{"compound": "(001) monoclinic CuGaOS surface", "space_group": "P2_1/c, #14", "system": "14.7 Å film", "method": "DFT-HSE06", "ionization energy [eV]": 5.6}
{"compound": "(010) orthorhombic Li5NBr2 surface", "space_group": "Immm, #71", "system": "6.0 Å film", "method": "DFT-r2SCAN", "ionization energy [eV]": 4.3}
{"compound": "(11-20) rhombohedral SrHfP2 surface", "space_group": "R3m, #160", "system": "9.6 Å film", "method": "r2SCAN+SOC", "ionization energy [eV]": 3.4}
{"compound": "KMnSbI6", "space_group": "P312", "system": "(11-20) surface, 11.3 Å film", "method": "DFT-r2SCAN", "ionization energy [eV]": 6.2}
{"compound": "ZnMoO4", "system": "Cd substituting for Zn in a sheet, 1 in 6", "method": "DFT-r2SCAN", "remark": "doubtful", "ionization energy [eV]": 7.8}
{"compound": "Hg2Zn2S3Te", "space_group": "P3m1", "system": "(11-20) surface, 4.0 Å film", "method": "HISS", "ionization energy [eV]": 6.5}
{"compound": "(010) monoclinic ordered CdS0.75Te0.25 surface", "space_group": "Cm, #8", "system": "10.6 Å film", "method": "vdW-DF3-opt1", "ionization energy [eV]": 5.8}
{"compound": "Sr2ScBiO6", "space_group": "R-3", "system": "(11-20) surface, 11.6 Å film", "method": "DFT-HSE06", "ionization energy [eV]": 6.9}
{"compound": "ε-InSe", "system": "ultrathin sheet, 3 layers", "method": "r2SCAN+D3(BJ)", "ionization energy [eV]": 5.8}
{"compound": "(11-20) rhombohedral CaNiO3 surface", "space_group": "R-3c, #167", "system": "8.0 Å film", "method": "DFT-HSE06", "ionization energy [eV]": 7.4}
{"compound": "(11-20) trigonal FrK2H3 surface", "space_group": "P-3m1, #164", "system": "4.1 Å film", "method": "DFT-HSE06", "ionization energy [eV]": 4.0}
{"compound": "(101) tetragonal Cs2TeI4 surface", "space_group": "I4/mmm, #139", "system": "6.4 Å film", "method": "DFT-r2SCAN", "ionization energy [eV]": 5.2}
{"compound": "KCaBrI2", "space_group": "P21/m", "system": "(010) surface, 9.2 Å film", "method": "DFT-PBEsol", "ionization energy [eV]": 6.1}
{"compound": "(010) monoclinic CaMnF6 surface", "space_group": "C2/m, #12", "system": "8.6 Å film", "method": "DFT (LDA)", "ionization energy [eV]": 7.1}
{"compound": "(100) tetragonal ordered Rb0.5Li0.5Br surface", "space_group": "P4/nmm, #129", "system": "10.0 Å film", "method": "DFT-r2SCAN", "ionization energy [eV]": 6.5}
{"compound": "HfO2", "system": "(110)-cut slab, about 11 Å thick", "method": "DFT-r2SCAN", "ionization energy [eV]": 5.9}
{"compound": "ZnNbF6", "space_group": "R-3", "system": "(11-20) surface, 10.5 Å film", "method": "DFT-r2SCAN", "ionization energy [eV]": 4.1}
{"compound": "(110) cubic Cs2KRhF6 surface", "space_group": "Fm-3m, #225", "system": "9.6 Å film", "method": "vdW-DF3-opt2", "ionization energy [eV]": 4.6}
{"compound": "(100) orthorhombic CsRbPdSe2 surface", "space_group": "Imm2, #44", "system": "7.6 Å film", "method": "rev-vdW-DF2", "ionization energy [eV]": 2.8}
{"compound": "(110) orthorhombic ZrSnS4 surface", "space_group": "Imma, #74", "system": "10.3 Å film", "method": "HSE03", "ionization energy [eV]": 6.7}
{"compound": "SiC", "system": "P_Si in a sheet, 6.25% P", "method": "SCAN", "ionization energy [eV]": 3.2}
{"compound": "(10-10) rhombohedral IrF3 surface", "space_group": "R-3c, #167", "system": "5.7 Å film", "method": "DFT-HSE06", "ionization energy [eV]": 7.0}
{"compound": "(100) tetragonal ordered CdS0.2Se0.8 surface", "space_group": "I-4, #82", "system": "19.1 Å film", "method": "r2SCAN+D3(BJ)-ATM", "ionization energy [eV]": 5.8}
{"compound": "(110) orthorhombic In2NAs surface", "space_group": "Pmc2_1, #26", "system": "13.5 Å film", "method": "DFT-PBEsol", "ionization energy [eV]": 5.0}